We ran HSE06@PBE on a sheet of WMoTe4 (uniaxial ΔL/L0 = -0.75% along the in-plane direction orthogonal to a shortest lattice vector) and found that its electron affinity is 3.2 eV.
We ran DFT (PBEsol) on Ba8Sb4OH2 (space group No. 139) and found that its atomic volume is 33 Å3/atom.
We ran DFT-LDA on a sheet of Sc2Se2Te and found that its electron affinity is 4.9 eV.
Experiment gives SrTiO3 (phase not stated) an electron mass of 5.1 m_e (7.5e+19 carriers per cm³, 4.2 K, density-of-states, all ellipsoids, n-type hydrogen-reduced, magnetic susceptibility). When SrTiO3 (space group Imma) (-2.4% biaxial strain in the (001) plane) is calculated with r²SCAN+rVV10, the electron band mass is 0.66 m_e.
When Ga3AlN2P2 (space group No. 8) (uniaxially strained by -2.4% along [010]) is calculated with PET-OMat-S (machine-learned potential), the strain energy is 5.134 meV/atom and the uniaxial tensile stress (negative in compression) is -4.310 GPa.
When rhombohedral LaOF (space group R-3m) is calculated with DFT-LDA, the computed E_gap is 4.2 eV.
Experimentally, Pt (Fm-3m) has a bulk modulus of 278.3 GPa (fcc). We ran DFT (PBEsol) on fcc Pt and found that its compression modulus is 291 GPa.
We ran WC on TiGe2O6 (space group C2) (+1.5% biaxial strain in the (001) plane) and found that its atomic volume is 15 Å3/atom.